Computed values

HSE06 on r2SCAN geometries predicts that an O atom (bonded to 3 In and 1 Zn; to 2 In and 1 Zn without the defect; 1.91 Å from the defect) at an O vacancy with one H 3.6 Å away (charge -1; as H on metal; the missing O was bonded to 2 In and 1 Zn; the metals nearest to the vacant site are In at 1.6 Å, In at 2.1 Å, In at 2.2 Å, Zn at 2.6 Å and Zn at 3.1 Å) in amorphous indium gallium zinc oxide with an atomic ratio of In:Ga:Zn = 3:1:1 (remark: such values missed their lab check; a learned potential made the glass; it may ionize in a larger cell; metals trap two of the electrons, and in HSE06 such forms are almost never as stable as charge +1) has a C_Q (e²qQ/h) of ¹⁷O of 3.79 MHz.

rev-vdW-DF2 predicts that the reaction Mo(PhEt)2* → Mo(PhEt)* + PhEt* on Mo(321) precovered with 7.8 H per nm² (1.67 nm² cell, PhEt: ethylbenzene) (remark: this method missed its lab check on clean surfaces' barriers; any barrier to entering the layer is left out; DFT didn't follow the whole path) has an apparent activation barrier, referenced to the gas-phase reactant of -4.53 eV.

r2SCAN+rVV10 predicts that a short-circuited Ru(0001)/ZrO2(111)/Ru(0001) capacitor with a polar Pca2_1 film (6 cation planes thick, hcp Ru strained to fit the film, abrupt single-domain model, polarization counted from cubic fluorite, with 1/2 F added for each outermost cation at its top interface, polarized away from the top interface, at the interface that the polarization points toward) (remark: not checked against measurements) has an areal density of O(film)–Ru(electrode) contacts of 6.6 per nm², a minimum distance between O in the film and Ru in the electrode of 2.03 Å, a mean contact distance between the film's oxygen and the electrode's ruthenium atoms of 2.08 Å, an areal density of Zr(film)–Ru(electrode) contacts of 30.6 per nm², a minimum distance between Zr in the film and Ru in the electrode of 2.96 Å and a mean contact distance between the film's zirconium and the electrode's ruthenium atoms of 3.36 Å.

DD-r2SCAN gives the nickel interstitial next to a substitutional bismuth impurity in Si (overall spin moment 0 μB when the defect charge is +1, 1 μB when it is 0) (remark: the pair isn't bound at some charges) a (+1/0) level relative to the valence band maximum of 0.99 eV and a (+1/0) level's depth below the conduction band minimum of 0.16 eV.

optB88-vdW on rev-vdW-DF2 geometries predicts that an ordered monolayer of the thiol C8H18S (R-SH → RS* + ½ H2, R = octyl) on clean niobium (110) surface (surface density 3.72 molecules per nm², 2 in each cell) (remark: this kind of calculation missed its lab check; such changes were mostly too negative; noisy by about 0.05 eV) has a coating-induced work function change of -1.87 eV.

HSE predicts that Hf on Si's site next to interstitial O in β-Si3N4 [P63/m] (net spin 0 μB at charge 0 and 1 μB at charge -1) (remark: one charge is never the lowest (negative U)) has a ΔQ (0/-1) of 4.68 amu^½ Å and a largest atomic displacement between the 0 and -1 charge states of 0.72 Å.

HSE gives the hydrogen interstitial next to a substitutional gallium impurity at the titanium site in rutile TiO2 [P42/mnm] (charge -1, spin 1/2, about C1 symmetry, nucleus: Ti with 6 O at 1.95 to 2.04 Å, with the most spin) (remark: hardly checked against measurements for such a metal; much of the isotropic part may be the PAW potential's error; the orbital term is left out, and may be large) an A_iso(⁴⁷Ti) of 29.8 MHz.

r²SCAN gives P substituting for Ru at the RuAl(110)/Ta-terminated WC-type TaN(0001) coincidence interface (solute at an Ru site, 1.1 Å from the interface plane, 1.51 nm² of interface per solute atom, matching 6:10 surface unit cells, rotated 24.7°, TaN at 1.6% and -0.5% strain) (remark: not checked against measurements; an idealized interface, with no sites tried inside the TaN; a lower, rearranged form isn't counted) an E_seg vs. substitutional solute in bulk RuAl (E_seg < 0: segregation favored) of -0.59 eV.

r2SCAN with semicore states gives an O atom (bonded to 2 Ga at 1.81 to 1.86 Å) in amorphous indium gallium oxide with an atomic In:Ga ratio of 1:2 (defect-free, melt-quenched sample 8) (remark: such values missed their lab check; a learned potential made the glass) a C_Q (e²qQ/h) of ¹⁷O of 4.41 MHz.

PBEsol on r2SCAN+rVV10 geometries predicts that a (001) superlattice of perovskite SrTiO3 and CaTiO3 (3 and 1 cation planes in turn, stress-free, space group Pmc21, pseudocubic axes a ≤ b) (remark: not checked against measurements) has a mean Born effective charge Z*aa of Ti of 6.88 e, a mean titanium dynamical effective charge along the b axis of 6.88 e, a mean Z*cc(Ti) of 7.07 e, a mean Born effective charge Z*aa of O of -3.14 e, a mean oxygen dynamical effective charge along the b axis of -3.14 e and a mean Z*cc(O) of -3.19 e.

PBE0-D3(BJ)/SMD//B3LYP-D4 with no outer waters predicts that the aqueous conversion of [MoO(H3SiO4)(OH)2(H2O)2] (distorted octahedral, doublet, ligand bound by 1 O, protonated at O ×3) to [MoO(H3SiO4)(OH)2(H2O)] (trigonal bipyramidal, doublet, ligand bound by 1 O, protonated at O ×3) (balanced by liquid water; ligand, in any protonation state: silicate) (remark: not checked against measurements) has a ΔG° at 25 °C of -10.9 kJ/mol.

LAK on r2SCAN geometries gives an In atom (bonded to 6 O; 2.99 Å from the defect) at interstitial H (charge -1; as H on metal; nearest metals In at 1.9 Å, In at 2.0 Å, Zn at 2.5 Å, In at 3.0 Å and In at 3.6 Å) in amorphous In-Ga-Zn oxide (In:Ga:Zn = 10:1:1) (remark: such values missed their lab check, which had only other elements; a learned potential made the glass; usually not the lowest form at this charge) a ¹¹⁵In quadrupolar coupling constant C_Q of 236 MHz.

r²SCAN predicts that an O atom (bonded to 2 In and 1 Zn; to 2 In and 2 Zn without the defect; 2.73 Å from the defect) at an O vacancy holding one H (charge -1; as H on metal; the missing O was bonded to 4 In; nearest metals In at 1.7 Å, In at 2.4 Å, In at 2.4 Å, In at 2.8 Å and Zn at 3.4 Å) in amorphous In-Zn oxide (In:Zn = 5:1) (remark: not checked against measurements; a learned potential made the glass; metals trap two of the electrons, and in HSE06 such forms are almost never as stable as charge +1; without the cell's charged background, about 0.2 eV higher per unit of positive charge; with the core hole its sign may differ) has an initial-state chemical shift of the O 1s binding energy from its mean in the defect-free film of -0.52 eV and a defect-induced initial-state shift in the O 1s binding energy of the same atom of -0.22 eV.

LAK on r2SCAN geometries predicts that a Zn atom (bonded to 4 O; 3.86 Å from the defect) at an O vacancy holding one H (charge -1; as H on metal; the missing O was bonded to 4 Zn; nearest metals Zn at 1.9 Å, Zn at 1.9 Å, Zn at 2.0 Å, Zn at 2.5 Å and In at 3.0 Å) in amorphous In-Zn oxide (In:Zn = 1:5) (remark: such values missed their lab check; a learned potential made the glass; it may ionize in a larger cell; metals trap two of the electrons, and in HSE06 such forms are almost never as stable as charge +1) has a C_Q(⁶⁷Zn) of 35.1 MHz.

r²SCAN predicts that a Ga atom (bonded to 5 O; 3.13 Å from the defect) at an O vacancy holding one H (charge +1; as H on metal; the missing O was bonded to 1 In, 1 Ga and 1 Zn; nearest metals Ga at 1.8 Å, Zn at 1.9 Å, In at 2.3 Å, Ga at 3.2 Å and Ga at 3.5 Å) in amorphous In-Ga-Zn oxide (In:Ga:Zn = 3:2:1) (remark: not checked against measurements; a learned potential made the glass; without the cell's charged background, about 0.2 eV higher per unit of positive charge; with the core hole its sign may differ) has an initial-state chemical shift of the Ga 1s binding energy from its mean in the defect-free film of 0.06 eV and a defect-induced initial-state shift in the Ga 1s binding energy of the same atom of -0.01 eV.

a mean-field microkinetic model on rev-vdW-DF2 (worse than guessing on published processes) predicts that thermal ALD of Ni on Ni(111) from NiCp2, then O2, then NH3 (doses: 10 Pa for 2 s then 100 Pa for 10 s then 100 Pa for 10 s, with 5 s purges) (remark: this model missed its lab check; may miss an oxide, with no Hubbard U; the model has no sink for the precursor's carbon, so any that stays limits growth; no sign that the precursor is stable; saturation is unsure, as dense layers rebuild the surface; the precursor may go on decomposing, so the real window may end far lower; the film may be impure; the window has gaps) has a T_max of the ALD window (temperature scan from 50 to 400 °C) of 400 °C.